Simulation summary

| compound | space group | system | method | formation energy [eV/atom] | lab value |
|---|---|---|---|---|---|
| Cd2AgXe2I5 | Cm | - | r2SCAN+D4 | -0.5 | - |
| Be3As2 | P42/nmc | - | r2SCAN | -0.2 | - |
| Ba(OH)Cl·H2O | P21/m | - | r2SCAN | -1.7 | - |
| Ti6Ag2In | I4/mmm | no spin | r2SCAN | -0.1 | - |
| RuMg3 | P4/mmm | - | r2SCAN | 0.1 | - |
| lutetium oxychloride | P4/nmm | - | r2SCAN+D4 | -3.4 | LuOCl (phase not stated): formation enthalpy = -990 kJ/mol (298 K) |
| Fe2IrO6 | P42/mnm | - | r2SCAN+U | -1.3 | - |
| Fe2CdOCl6 | R-3 | - | r2SCAN+U | -1.2 | - |
| Li2MgC2O6 | P-1 | - | HSE06 | -2.0 | - |
| MgGd2Sb4 | P-4m2 | - | r2SCAN+rVV10 | -0.8 | - |
| MoP3S2 | P-3m1 | - | r2SCAN+rVV10 | -0.5 | - |
| TmPt2Si2 | P4/nmm | - | PBE | -1.0 | - |
| AlCaSr2O4F | Fmmm | - | HSE06 | -3.2 | - |
| Ta4Rb2O11 | C2/m | - | r2SCAN | -2.9 | - |
| GaMg | I4_1/a | - | PBE | -0.2 | formation enthalpy = -26 kJ/mol (referred to solid Mg and solid Ga) |
| Co12Fe4Y4B3C | P-6m2 | - | r2SCAN | -0.2 | - |
| SnNi3Mg2 | P6_3/mmc | - | r2SCAN | -0.2 | - |
| CoCl2 | P-3m1 | - | r2SCAN+rVV10 | -1.0 | CoCl2 (CdI2 type): formation enthalpy = -78 kcal/mol, or -1.13 eV/atom |
| PdMn2Ge | P4/mmm | - | r2SCAN | -0.3 | - |
| PbSb2O6-type calcium metaantimonate | P-31m | - | HSE06 | -1.9 | - |
| MoW2O2Br11 | P1 | - | r2SCAN+rVV10 | -0.9 | - |
| Mn2PrNaO6 | Imm2 | - | r2SCAN | -2.4 | - |
| CsRuSb | P4/nmm | - | PBE | -0.2 | - |
| Mg2CaSb2 | P-3m1 | - | HSE06 | -0.8 | - |